Simulation summary

| formula | system | theory | remark | thermochemical threshold energy at 0 K [eV] |
|---|---|---|---|---|
| gas-phase dissociative ionization e⁻ + ZnMe2(thf) → ZnMe2⁺ + THF + 2 e⁻ | thf: tetrahydrofuran | B2GP-PLYP-D3(BJ)//ωB97X-D3(BJ) | not checked against measurements | 9.20 |
| dissociation of an isolated SO₂Cl₂ molecule into SOCl₂ and O⁻ upon capture of a free electron | - | B2GP-PLYP-D3(BJ)//ωB97X-D3(BJ) | not checked against measurements | 2.52 |
| gas-phase ion-pair formation e⁻ + AlF3(NCMe) → AlF2(NCMe)⁺ + F⁻ + e⁻ | NCMe: acetonitrile | ωB97M-V//ωB97X-D3(BJ) | not checked against measurements | 9.56 |
| AlH₃⁻/AlH₃(thf) DEA channel (gas phase, intact THF as the neutral fragment) | thf: tetrahydrofuran | ωB97M-V//ωB97X-D3(BJ) | not checked against measurements | 0.80 |
| gas-phase dissociative ionization e⁻ + GaMeF → GaF + CH3⁺ + 2 e⁻ | - | B2GP-PLYP-D3(BJ)//ωB97X-D3(BJ) | not checked against measurements | 10.48 |
| formation of the GaF⁺/H⁻ ion pair in electron collisions with free GaHF molecules | - | B2GP-PLYP-D3(BJ)//ωB97X-D3(BJ) | not checked against measurements | 10.80 |
| dissociative electron attachment to gas-phase HfFCl₃ yielding HfFCl₂⁻ + Cl | - | CCSD(T)//ωB97X-D3(BJ) | not checked against measurements | 3.79 |
| dissociative electron ionisation of isolated Zr(NCO)₄ (products: Zr(NCO)₃, NCO⁺, 2 e⁻) | - | B2GP-PLYP-D3(BJ)//ωB97X-D3(BJ) | not checked against measurements | 17.04 |
| MoO₂Cl⁺ + Br + 2e⁻ channel in electron ionization of gaseous MoO₂ClBr | - | CCSD(T)//ωB97X-D3(BJ) | not checked against measurements; some of this molecule's thresholds have a large triples correction | 12.86 |
| Ru(CO)₃⁺ + H + 2e⁻ channel in electron ionization of gaseous RuH(CO)₃ | - | PBE0-D3(BJ)//ωB97X-D3(BJ) | not checked against measurements | 10.05 |
| gas-phase ion-pair formation e⁻ + MeCN → CH2CN⁺ + H⁻ + e⁻ | parent molecule: acetonitrile | r2SCAN-D4//ωB97X-D3(BJ) | not checked against measurements | 13.56 |
| gas-phase DEA channel As(SiH₃)₃ + e⁻ → As(SiH₃)₂⁻ + SiH₃ | - | ωB97M-V//ωB97X-D3(BJ) | not checked against measurements | 0.73 |
| gas-phase dissociative electron attachment e⁻ + AlMe2(OCH2CF3) → AlMe(OCH2CF3) + CH3⁻ | - | r2SCAN-D4//ωB97X-D3(BJ) | not checked against measurements | 3.41 |
| the gas-phase ion-pair formation e⁻ + Ru(dmbd)(CO)2 → Ru(CO)2⁻ + dmbd⁺ + e⁻ | dmbd: 2,3-dimethylbutadiene | PBE0-D3(BJ)//ωB97X-D3(BJ) | not checked against measurements | 9.68 |
| dissociative electron attachment to gas-phase MoClBr₃ yielding MoBr₃⁻ + Cl | - | B2GP-PLYP-D3(BJ)//ωB97X-D3(BJ) | not checked against measurements | 1.00 |
| formation of the SbO⁺/F⁻ ion pair in electron collisions with free SbOF molecules | - | ωB97M-V//ωB97X-D3(BJ) | not checked against measurements | 9.45 |